Calculated properties

NH2 adsorbed on bare β-Si3N4(10-10) (coverage 0.76 per nm², intact) was studied in ωB97M-V//r²SCAN+rVV10 (remark: not checked against measurements; a bond of the surface opens), where its adsorption energy (negative if bound) equals -4.28 eV.